| Crystal | Space group | Theory | Result |
|---|---|---|---|
| olivine LiFeAsO4 | Pnma | r²SCAN+U | maximum on-site magnetic moment 3.45 μ_B; magnetization 0.00 T; energy by which FM order is favored over the best competing order -14 meV per magnetic atom |
| α-lanthanum metaborate | - | HSE06 | theoretical electronic band gap 7.40 eV |